- a-Si3N4 slab terminated by NH2 (4.3 nm⁻²) and NH (4.3 nm⁻²), reaction N-H* + MoO2Br2 → N-MoO2Br* + HBr at a full inhibitor layer of acetylacetone (enol) (bound by Hacac + NH2* → C5H7O2* + NH3; 3.4 per nm²), 1.16 nm² supercell: r2SCAN+rVV10 (remark: an unconfirmed saddle; one patch of a glass that a learned potential made; the slab has a lower form) reacting Mo-N distance at the transition state 2.01 angstrom, shorter active N-H distance in the transition state 1.80 angstrom, TS N···H distance, longer reacting contact 4.08 angstrom, reacting Mo-Br distance at the transition state 2.79 angstrom, reacting H-Br distance at the transition state 1.48 angstrom